| formula | system | functional | remark | log10 k (Eyring, per bond, k in s⁻¹, 80 °C, 1 M etchant) |
|---|---|---|---|---|
| aqueous-phase Mo–O bond scission via O-attack of NH2OH on the MoO3 model cluster MoO2(OH)-OMoO2OH | 1 M etchant, 3 more waters treated explicitly, bond from the metal to the incoming group forms first | LC-ωPBE-D3(BJ)/SMD//B3LYP-D4 | this method missed its lab check; the change with temperature is unreliable; rough, as its top isn't a saddle; the metal has fewer neighbors than in many solids, so may react far more easily than its film; the metal may hold too few waters; ωB97M-V's barriers on metals are below measured ones; forms with a further bridge, which can be much lower, were left out | 6.3 |